Simulation summary

Crystal	Space group	Case	Functional	Remark	²⁹Si a_iso [MHz]	²⁹Si dipolar hyperfine coupling T (A∥ = a_iso + 2T) [MHz]
diamond cubic Si	Fd3̄m, cubic	substitutional Zn complexed with substitutional Zn, charge +1, spin 1/2, about C2h symmetry, nucleus: Si with 4 Si at 2.33 to 2.36 Å, 3.81 Å from the atom with the most spin, mean of 4 alike	PBEsol on HSE06 geometries	probably depends on the cell's size; sensitive to the k-mesh; the isotropic part lacks core polarization	-0.15	-1.70